Formula	Symmetry	System	Functional	Seebeck coefficient at 900 K and a carrier concentration of 1e+18 cm⁻³ [μV K⁻¹]	Seebeck coefficient at 900 K and a carrier concentration of 1e+19 cm⁻³ [μV K⁻¹]	Seebeck coefficient at 900 K and a carrier concentration of 1e+20 cm⁻³ [μV K⁻¹]	Seebeck coefficient at 900 K and a carrier concentration of 1e+21 cm⁻³ [μV K⁻¹]
Ag6SbAsS6	R3	electrons	HSE06 + SOC	-649	-452	-261	-103